crystal; case; functional; remark; core-level Cu 2p binding-energy shift (relative to the perfect crystal) [eV]; initial-state part of the Cu 2p shift (relative to the perfect crystal) [eV]; final-state (screening) part of the Cu 2p shift (relative to the perfect crystal) [eV]
cuprite (cuprous oxide); magnesium replacing copper complexed with magnesium replacing copper, charge +2, atom: Cu with 2 O at 2.05 to 2.08 Å and 4 Cu at 2.31 to 2.55 Å, part of the defect; r²SCAN ΔSCF; such values missed their lab check, which had only other elements; 0.92; 0.37; 0.55